First-principles data

formula & symmetry & case & functional & formation energy [eV] \\
\hline
Na5H4F & R-3m, rhombohedral & neutral interstitial hydrogen (H_i), pure-element reservoirs, 30-atom supercell & MACE-MPA-0 (machine-learned potential) & 1.1 \\
Mo12Ir2PtAl & Pmm2 & neutral Ir-on-Mo antisite (next to 4 Ir and 10 Mo), 32-atom cell, from the pure elements & PET-MAD-S 1.6 (machine-learned potential) & 0.0 \\